Computed values

Within RPBE-D3//r²SCAN+rVV10, SiMe3(NMe2) adsorbed on α-cristobalite SiO2(101) with 4.9 Cl per nm² (adsorbed without dissociation, 0.61/nm²) (remark: not checked against measurements) is found to have an adsorption energy (negative if bound) of -0.40 eV.
The reaction OH* + MeOH → OMe* + H2O (surface group's replacement) on a-InGaZnO$_4$ at a surface coverage of 6.9 OH/nm² (1.16 nm² supercell) was studied in r²SCAN+rVV10 (remark: one patch of a glass that a learned potential made), where its highest occupied level of the slab (after the step, with any gaseous product gone, relative to vacuum) equals -5.84 eV, its lowest unoccupied level of the slab (after the step, with any gaseous product gone, relative to vacuum) equals -3.94 eV and its change in the cell's outward dipole (after the step, with any gaseous product gone, from the surface before the step) equals 0.04 e Å.
The O$_{\mathrm{i}}$–Sn$_{\mathrm{Hf}}$ center in monoclinic hafnium oxide (charge +1, spin 1/2, about C1 symmetry, nucleus: Hf with 8 O at 2.09 to 2.27 Å, 2.16 Å from the atom with the most spin) was studied in HSE06 hybrid DFT, where its net spin on the atom (in its Voronoi cell) equals -0.013 electrons, its net p spin on the atom (in its PAW sphere) equals -0.001 electrons and its net d spin on the atom (in its PAW sphere) equals -0.014 electrons.
Within PBEsol on r²SCAN geometries, Nb migration by the vacancy mechanism in Ru2Al3 in I4/mmm (starting from Nb on Ru's site and a vacancy of Ru, whose lowest pair has Nb moved to Al's site) (remark: not checked against measurements; the host rearranges differently round the pair and the lone vacancy) is found to have a solute-vacancy binding energy (positive if they attract) of 0.16 eV.